DFT results

Task: estimate the r2SCAN meta-GGA result for W on Ru's site in amorphous Ru50Ta50 (mean over sites) (remark: not checked against measurements; a learned potential made the glass; only 1 site gave a value; sites were chosen for an easy hop of the host's atom).
Answer: solute–vacancy binding energy for an adjacent Ru vacancy (positive = attraction) -0.17 eV

Task: estimate the RPBE on r2SCAN geometries result for substitutional Na on the Ru site in amorphous Ru70Ta30 (averaged over the different sites) (remark: not checked against measurements; a learned potential made the glass; only 1 site gave a value; sites were chosen for an easy hop of the host's atom).
Answer: solute–vacancy binding energy for an adjacent Ru vacancy (positive = attraction) 0.45 eV and vacancy exchange barrier with a neighboring Ru vacancy 0.25 eV

Q: What does r2SCAN meta-GGA give for substitutional Sn on the Ru site in amorphous Ru80P20 (averaged over the different sites) (remark: not checked against measurements; a learned potential made the glass; sites were chosen for an easy hop of the host's atom)?
A: The solute–vacancy binding energy for an adjacent Ru vacancy (positive = attraction) is 0.54 eV.

Task: estimate the PBEsol on r2SCAN geometries result for substitutional Ag on the Ru site in amorphous Ru50Ti50 (averaged over the different sites) (remark: not checked against measurements; a learned potential made the glass; sites were chosen for an easy hop of the host's atom).
Answer: solute–vacancy binding energy for an adjacent Ru vacancy (positive = attraction) 0.06 eV

Q: What does PBEsol on r2SCAN geometries give for Pt on Ru's site in amorphous Ru46W28N26 (mean over sites) (remark: not checked against measurements; a learned potential made the glass; only 1 site gave a value; sites were chosen for an easy hop of the host's atom)?
A: The solute–vacancy binding energy for an adjacent Ru vacancy (positive = attraction) is 0.14 eV.

Task: estimate the r2SCAN meta-GGA result for substitutional Ta on the Ru site in amorphous Ru50Ti50 (averaged over the different sites) (remark: not checked against measurements; a learned potential made the glass; sites were chosen for an easy hop of the host's atom).
Answer: solute–vacancy binding energy for an adjacent Ru vacancy (positive = attraction) -0.24 eV